{"formula": "InN7Sc4Y2", "sg": "C2/m", "case": "point defect V_N^0 (next to 5 Sc and 1 Y), 42-atom supercell", "xc": "HSE06 hybrid DFT", "calculated largest E_g near the Fermi energy [eV]": 1.099, "calculated gap between the highest occupied and lowest unoccupied levels [eV]": 0.000}
{"formula": "AgNiSr3", "sg": "P-1", "case": "point defect Ag_i^0, 30-atom supercell", "xc": "r2SCAN meta-GGA", "maximum atomic displacement in the host lattice [Å]": 0.121}
{"formula": "Cu2MoPt3", "sg": "P4/mmm", "case": "(1 1 0)-oriented surface, slab thickness = 11.7 Å", "xc": "r2SCAN+SOC", "density of states within about 0.2 eV of the Fermi energy [states/eV per atom]": 0.753}
{"formula": "NZnZr2", "sg": "R-3m", "xc": "PET-OMat-S (machine-learned potential)", "G_H [GPa]": 71.36, "isotropic Young's modulus in the Voigt–Reuss–Hill (VRH) scheme [GPa]": 178.0, "elastic constant C11 [GPa]": 249.3, "elastic constant C12 [GPa]": 70.11, "elastic constant C13 [GPa]": 67.37, "elastic constant C33 [GPa]": 166.3}
{"formula": "CuIn6Sb2", "sg": "P-62m", "case": "(10-10) surface, 20.4 Å film", "xc": "MACE-MPA-0 (machine-learned potential)", "E_surf [J/m²]": 0.24}
{"formula": "PdPt14W", "sg": "P4/mmm", "case": "point defect V_Pt^0 (site 4 of 5), vs. pure elements, 32 atoms/cell", "xc": "DFT (PBEsol)", "formation energy E_f [eV]": 1.27}
{"formula": "Hf5NbN6", "sg": "R32", "case": "Ti substituting for Hf (site 2 of 2), 1 in 20", "xc": "PET-MAD-S 1.6 (machine-learned potential)", "ΔE_sub [eV]": 0.13}
{"formula": "Bi2CoHf4", "sg": "C2/c", "xc": "r2SCAN+rVV10", "density of states within about 0.4 eV of the Fermi energy [states/eV per atom]": 0.682}
{"formula": "SbTi5", "sg": "Cmmm", "case": "(0 1 0)-oriented surface, slab thickness = 13.0 Å", "xc": "DFT-LDA", "work function Φ [eV]": 4.35}
{"formula": "AuPd2Zn6", "sg": "P-62m", "case": "point defect Pd_Zn^0 (12-fold site), vs. pure elements, 27 atoms/cell", "xc": "r2SCAN meta-GGA", "formation energy E_f [eV]": -0.48}
{"formula": "Pb6SnTe7", "sg": "R-3", "case": "point defect Cl_Te (next to 5 Pb and 1 Sn), 1 out of 14", "xc": "DFT-LDA", "remark": "doubtful", "ΔE_sub [eV]": -0.83}
{"formula": "silica", "sg": "P6_322", "case": "point defect Pb_Si, 1 out of 12", "xc": "optB88-vdW", "remark": "doubtful: it includes the strain energy of another functional's geometry", "ΔE_sub [eV]": 7.87}
{"formula": "AsCa2MgP", "sg": "Cmc2_1", "case": "point defect As_P^0, 30-atom supercell", "xc": "r2SCANh", "calculated largest E_g near the Fermi energy [eV]": 2.182, "calculated gap between the highest occupied and lowest unoccupied levels [eV]": 2.182}
{"formula": "AsLa2Pt", "sg": "Cmcm", "case": "(0 1 0)-oriented surface, slab thickness = 11.8 Å", "xc": "WC", "work function Φ [eV]": 3.23}
{"formula": "Sc2Zr2BiAs", "sg": "I4mm", "case": "neutral Zr-on-Sc antisite (9-fold site), 30-atom cell, from the pure elements", "xc": "HSE06 hybrid DFT", "remark": "doubtful: it includes the strain energy of another functional's geometry", "formation energy E_f [eV]": 0.10}
{"formula": "Ca2IrLaSr", "sg": "P2/m", "case": "point defect Fe_Ir, 1 out of 6", "xc": "DFT (PBEsol)", "ΔE_sub [eV]": 2.34}